{"compound": "CoO(100) at zero adsorbate coverage", "system": "reaction Co* + HfCl4(g) → [1 Hf in Co's place, with 2 Cl adsorbed]* + CoCl2(g) at a top Co atom (originally bonded to 5 O), 1.42 nm² cell", "method": "r2SCAN+rVV10", "remark": "not checked against measurements", "reaction energy of the conversion [eV]": -1.76}
{"compound": "t-ZrO2:Nd (P42/nmc) with 6.25% Nd on the cation sublattice and 1.56% charge-compensating V_O on the O sublattice", "system": "clamped to the polar phase's (001) plane at 0% biaxial strain, in its own lowest orientation, one quasi-random Zr30Nd2O63 cell", "method": "r2SCAN+rVV10", "mean Nd charge state from Bader partitioning, positive for electron loss [e]": 2.22, "mean Zr charge state from Bader partitioning, positive for electron loss [e]": 2.69, "mean O charge state from Bader partitioning, positive for electron loss [e]": -1.35}
{"compound": "hydrolysis of the Si-Si bond in SiH(SiH3)2-SiH3 (a cluster model of silicon) in aqueous solution", "system": "no further explicit waters, etchant at 1 mol/L, direct path with no adduct", "method": "ωB97M-V/C-PCM//B3LYP-D4", "remark": "this method missed its lab check", "ΔG(separated reactants → reactant complex) at 25 °C [kJ mol⁻¹]": 14.0, "ΔG(TS) relative to separated reactants (Si–O formation, Si–Si scission, H transfer, 25 °C) [kJ mol⁻¹]": 183.6, "Gibbs free energy of the product complex relative to the separated reactants at 25 °C [kJ mol⁻¹]": -34.2}
{"compound": "P at the coincidence interface of Cu(001) with TiN(001)", "system": "one solute atom per 0.83 nm², matched at 13:9 surface cells, rotated by 33.7°, TiN strained by 1.5% and 1.5%", "method": "RPBE", "remark": "the same calculation in r2SCAN missed its lab check; an idealized interface, with no sites tried inside the TiN", "Rice-Wang change in work of separation per solute atom, solute on the TiN fracture surface (negative if embrittling) [eV]": 0.68}
{"compound": "addition of one C2H4NO2⁻ ligand to [Ru(C2H4NO2)2(H2O)2]⁺ in water to form neutral [Ru(C2H4NO2)3] with loss of 2 H2O", "system": "ligand, in any protonation state: glycinate", "method": "ωB97M-V/SMD//B3LYP-D4 with 12 explicit outer waters", "remark": "this method missed its lab check; the method's mean absolute error on like measurements is 2.5 log units", "lg K for complex formation at 25 °C": 9.2, "ΔrG⦵(25 °C) [kJ mol⁻¹]": -52.8}
{"compound": "amorphous gallium zinc oxide with an atomic Ga:Zn ratio of 1:1", "system": "O atom (bonded to 1 Ga and 3 Zn at 1.89 to 2.08 Å), defect-free, quenched sample 4", "method": "HSE06 on r2SCAN geometries", "remark": "such values missed their lab check; a learned potential made the glass", "NQCC C_Q for ¹⁷O [MHz]": -2.91}
{"compound": "hydroxylated HfO2(-111) of the monoclinic phase, with 2.3 terminal and 2.3 bridging OH groups per nm²", "system": "reaction O-Mg(C5H5)* + H2O → O-Mg(OH)* + CpH (co-reactant's ligand exchange; following O-H* + MgCp2 → O-Mg(C5H5)* + CpH; the grafted Mg is bonded to two O and one OH of the surface), 1.31 nm² cell", "method": "rev-vdW-DF2//r2SCAN+rVV10", "remark": "r2SCAN+rVV10 missed its lab check on barriers; a higher saddle may lie on the way; the barrier may be largely the molecule's release from another site; the saddle covers only a later part of the step", "activation energy from the adsorbed state [eV]": 0.66, "E(TS) − E(separated reactants) [eV]": -0.61, "overall kinetic barrier (largest E_later − E_earlier over all pairs of states, counting desorption) [eV]": 1.09}
{"compound": "second intermediate of Hf-O bond breaking in the aqueous etching of HfO2 by H3PO4 (modeled with the Hf(OH)2F-OHf(OH)3 cluster)", "system": "3 further explicit waters, etchant at 1 mol/L, a path on which the metal first binds the new group; at this point: with the bond whole and a new group other than water on the metal", "method": "ωB97M-V/SMD//B3LYP-D4", "bond order (Wiberg) of the Hf–O linkage to the departing fragment": 0.45, "IAO charge q(O) of the leaving atom [e]": -0.81}